{"compound": "clean (110) surface of NiAl", "system": "surface Ni atom (bonded to H, 6 Al and 4 Ni, and to Ge of the adsorbate; level with the adsorbate-free surface's top heavy atom; one of 2 alike) beside reacted GeH4 (split into GeH3 (on Ni) and H (on Ni)), θ = 1.08 nm⁻²", "method": "r2SCAN+rVV10", "remark": "other products may be lower", "bond length Ni-H [Å]": 1.60, "shortest bond length Ni-Al [Å]": 2.49, "longest bond length Ni-Al [Å]": 2.57, "shortest bond length Ni-Ni [Å]": 2.87, "longest bond length Ni-Ni [Å]": 2.93, "bond length Ni-Ge (to the adsorbate) [Å]": 2.43}